{"compound": "Si DB backed by three C atoms near the interface of SiO2 with the polar faces of 4H-SiC, interface model 2", "system": "0.8 Å into the 4H-SiC from its (0001) silicon-face interface with SiO2 (interface 1)", "method": "HSE", "remark": "one site in one model; this method failed its lab check", "E_opt(+1 → 0) above E_V of 4H-SiC [eV]": 2.80, "Franck-Condon shift in the final state of the +1 → 0 charge transition [eV]": 1.03, "E_opt(0 → +1) above E_V of 4H-SiC [eV]": 0.72, "Franck-Condon shift in the final state of the 0 → +1 charge transition [eV]": 1.05, "mass-weighted displacement ΔQ between charge states +1 and 0 [amu^½ Å]": 2.3}
{"compound": "near-interface oxygen vacancy in a-Al2O3/a-InGaZnO4", "system": "0.4 Å into the amorphous Al2O3 from interface 2, total charge +1, reaction: H in the O vacancy → the vacancy + H on a nearby anion", "method": "HISS", "remark": "one path at one site in one model; not checked against measurements", "E_a,fwd [eV]": 1.62}